Boltzmann equation in PET-MAD, on a structure that the potential relaxed and DFT didn't predicts that LuVIr2SbAs (P-4m2) (temperature: 300) has a mean lattice thermal conductivity κ_L at room temperature (BTE, machine learning potential) of 5.26 W m-1 K-1, a κ_ph at room temperature along the most thermally conductive direction, from the BTE using a machine learning potential (MLP) of 5.60 W m-1 K-1, a MLIP-BTE phonon thermal conductivity at room temperature, minimised over all directions of 4.59 W m-1 K-1, a lattice thermal conductivity anisotropy ratio κ_max/κ_min at room temperature (BTE, machine-learned potential) of 1.22, a direction-averaged LTC in the isotopically pure limit at room temperature (MLP-based phonon BTE) of 5.27 W m-1 K-1 and a MLIP-predicted mean relative line width of the phonon modes at room temperature from the Peierls-Boltzmann equation of 1.13 %.

Boltzmann equation in PET-MAD, on a structure that the potential relaxed and DFT didn't gives Pd2SeI2 (P41212) (temperature: 300) a mean lattice thermal conductivity κ_L at room temperature (BTE, machine learning potential) of 0.49 W m-1 K-1, a κ_ph at room temperature along the most thermally conductive direction, from the BTE using a machine learning potential (MLP) of 0.52 W m-1 K-1, a MLIP-BTE phonon thermal conductivity at room temperature, minimised over all directions of 0.43 W m-1 K-1, a lattice thermal conductivity anisotropy ratio κ_max/κ_min at room temperature (BTE, machine-learned potential) of 1.22, a direction-averaged LTC in the isotopically pure limit at room temperature (MLP-based phonon BTE) of 0.50 W m-1 K-1 and a MLIP-predicted mean relative line width of the phonon modes at room temperature from the Peierls-Boltzmann equation of 4.52 %.

Boltzmann equation in PET-OMat, on a structure that the potential relaxed and DFT didn't gives Ba2NiMoO6 (Fm-3m) (temperature: 300) a mean lattice thermal conductivity κ_L at room temperature (BTE, machine learning potential) of 5.60 W m-1 K-1, a κ_ph at room temperature along the most thermally conductive direction, from the BTE using a machine learning potential (MLP) of 5.60 W m-1 K-1, a MLIP-BTE phonon thermal conductivity at room temperature, minimised over all directions of 5.60 W m-1 K-1, a lattice thermal conductivity anisotropy ratio κ_max/κ_min at room temperature (BTE, machine-learned potential) of 1.00, a direction-averaged LTC in the isotopically pure limit at room temperature (MLP-based phonon BTE) of 5.68 W m-1 K-1 and a MLIP-predicted mean relative line width of the phonon modes at room temperature from the Peierls-Boltzmann equation of 1.69 %.

Boltzmann equation in PET-MAD, on a structure that the potential relaxed and DFT didn't predicts that Bi3Li3Te2O12 (Ia-3d) (temperature: 300) has a mean lattice thermal conductivity κ_L at room temperature (BTE, machine learning potential) of 1.33 W m-1 K-1, a κ_ph at room temperature along the most thermally conductive direction, from the BTE using a machine learning potential (MLP) of 1.33 W m-1 K-1, a MLIP-BTE phonon thermal conductivity at room temperature, minimised over all directions of 1.33 W m-1 K-1, a lattice thermal conductivity anisotropy ratio κ_max/κ_min at room temperature (BTE, machine-learned potential) of 1.00, a direction-averaged LTC in the isotopically pure limit at room temperature (MLP-based phonon BTE) of 1.33 W m-1 K-1 and a MLIP-predicted mean relative line width of the phonon modes at room temperature from the Peierls-Boltzmann equation of 6.17 %.

Boltzmann equation in PET-MAD, on a structure that the potential relaxed and DFT didn't predicts that Rh2CaO4 (P4122) (temperature: 300) has a mean lattice thermal conductivity κ_L at room temperature (BTE, machine learning potential) of 14.25 W m-1 K-1, a κ_ph at room temperature along the most thermally conductive direction, from the BTE using a machine learning potential (MLP) of 15.80 W m-1 K-1, a MLIP-BTE phonon thermal conductivity at room temperature, minimised over all directions of 13.47 W m-1 K-1, a lattice thermal conductivity anisotropy ratio κ_max/κ_min at room temperature (BTE, machine-learned potential) of 1.17, a direction-averaged LTC in the isotopically pure limit at room temperature (MLP-based phonon BTE) of 14.33 W m-1 K-1 and a MLIP-predicted mean relative line width of the phonon modes at room temperature from the Peierls-Boltzmann equation of 0.61 %.

Boltzmann equation in PET-MAD, on a structure that the potential relaxed and DFT didn't predicts that BSCl (P63mc) (temperature: 300, grain: 20) has a mean lattice thermal conductivity κ_L at room temperature (BTE, machine learning potential) of 32.54 W m-1 K-1, a κ_ph at room temperature along the most thermally conductive direction, from the BTE using a machine learning potential (MLP) of 48.17 W m-1 K-1, a MLIP-BTE phonon thermal conductivity at room temperature, minimised over all directions of 1.27 W m-1 K-1, a lattice thermal conductivity anisotropy ratio κ_max/κ_min at room temperature (BTE, machine-learned potential) of 38.04, a direction-averaged LTC in the isotopically pure limit at room temperature (MLP-based phonon BTE) of 36.11 W m-1 K-1 and a MLIP-predicted mean relative line width of the phonon modes at room temperature from the Peierls-Boltzmann equation of 0.62 %.

Boltzmann equation in PET-MAD, on a structure that the potential relaxed and DFT didn't gives CsInTeBrClO3 (P-1) (temperature: 300) a mean lattice thermal conductivity κ_L at room temperature (BTE, machine learning potential) of 0.58 W m-1 K-1, a κ_ph at room temperature along the most thermally conductive direction, from the BTE using a machine learning potential (MLP) of 0.83 W m-1 K-1, a MLIP-BTE phonon thermal conductivity at room temperature, minimised over all directions of 0.37 W m-1 K-1, a lattice thermal conductivity anisotropy ratio κ_max/κ_min at room temperature (BTE, machine-learned potential) of 2.25, a direction-averaged LTC in the isotopically pure limit at room temperature (MLP-based phonon BTE) of 0.58 W m-1 K-1 and a MLIP-predicted mean relative line width of the phonon modes at room temperature from the Peierls-Boltzmann equation of 5.75 %.

Boltzmann equation in PET-MAD, on a structure that the potential relaxed and DFT didn't predicts that Lu2GeSiO7 (Cm) (temperature: 300) has a mean lattice thermal conductivity κ_L at room temperature (BTE, machine learning potential) of 3.74 W m-1 K-1, a κ_ph at room temperature along the most thermally conductive direction, from the BTE using a machine learning potential (MLP) of 4.55 W m-1 K-1, a MLIP-BTE phonon thermal conductivity at room temperature, minimised over all directions of 3.33 W m-1 K-1, a lattice thermal conductivity anisotropy ratio κ_max/κ_min at room temperature (BTE, machine-learned potential) of 1.37, a direction-averaged LTC in the isotopically pure limit at room temperature (MLP-based phonon BTE) of 3.74 W m-1 K-1 and a MLIP-predicted mean relative line width of the phonon modes at room temperature from the Peierls-Boltzmann equation of 3.01 %.

Boltzmann equation in PET-MAD, on a structure that the potential relaxed and DFT didn't gives WLu2O6 (C2/c) (temperature: 300) a mean lattice thermal conductivity κ_L at room temperature (BTE, machine learning potential) of 1.48 W m-1 K-1, a κ_ph at room temperature along the most thermally conductive direction, from the BTE using a machine learning potential (MLP) of 1.88 W m-1 K-1, a MLIP-BTE phonon thermal conductivity at room temperature, minimised over all directions of 1.27 W m-1 K-1, a lattice thermal conductivity anisotropy ratio κ_max/κ_min at room temperature (BTE, machine-learned potential) of 1.48, a direction-averaged LTC in the isotopically pure limit at room temperature (MLP-based phonon BTE) of 1.49 W m-1 K-1 and a MLIP-predicted mean relative line width of the phonon modes at room temperature from the Peierls-Boltzmann equation of 4.08 %.

Boltzmann equation in PET-MAD, on a structure that the potential relaxed and DFT didn't predicts that ordered Mg1.5Cd1.5As2 (Pa-3) (temperature: 300) has a mean lattice thermal conductivity κ_L at room temperature (BTE, machine learning potential) of 0.93 W m-1 K-1, a κ_ph at room temperature along the most thermally conductive direction, from the BTE using a machine learning potential (MLP) of 0.93 W m-1 K-1, a MLIP-BTE phonon thermal conductivity at room temperature, minimised over all directions of 0.93 W m-1 K-1, a lattice thermal conductivity anisotropy ratio κ_max/κ_min at room temperature (BTE, machine-learned potential) of 1.00, a direction-averaged LTC in the isotopically pure limit at room temperature (MLP-based phonon BTE) of 0.93 W m-1 K-1 and a MLIP-predicted mean relative line width of the phonon modes at room temperature from the Peierls-Boltzmann equation of 5.06 %.

Boltzmann equation in PET-MAD, on a structure that the potential relaxed and DFT didn't predicts that NiFeGe2P6 (C2) (temperature: 300) has a mean lattice thermal conductivity κ_L at room temperature (BTE, machine learning potential) of 13.77 W m-1 K-1, a κ_ph at room temperature along the most thermally conductive direction, from the BTE using a machine learning potential (MLP) of 17.24 W m-1 K-1, a MLIP-BTE phonon thermal conductivity at room temperature, minimised over all directions of 9.39 W m-1 K-1, a lattice thermal conductivity anisotropy ratio κ_max/κ_min at room temperature (BTE, machine-learned potential) of 1.84, a direction-averaged LTC in the isotopically pure limit at room temperature (MLP-based phonon BTE) of 14.28 W m-1 K-1 and a MLIP-predicted mean relative line width of the phonon modes at room temperature from the Peierls-Boltzmann equation of 0.52 %.

Boltzmann equation in PET-MAD, on a structure that the potential relaxed and DFT didn't gives LiLaOTe (P4/nmm) (temperature: 300) a mean lattice thermal conductivity κ_L at room temperature (BTE, machine learning potential) of 5.91 W m-1 K-1, a κ_ph at room temperature along the most thermally conductive direction, from the BTE using a machine learning potential (MLP) of 7.23 W m-1 K-1, a MLIP-BTE phonon thermal conductivity at room temperature, minimised over all directions of 3.27 W m-1 K-1, a lattice thermal conductivity anisotropy ratio κ_max/κ_min at room temperature (BTE, machine-learned potential) of 2.21, a direction-averaged LTC in the isotopically pure limit at room temperature (MLP-based phonon BTE) of 6.17 W m-1 K-1 and a MLIP-predicted mean relative line width of the phonon modes at room temperature from the Peierls-Boltzmann equation of 1.77 %.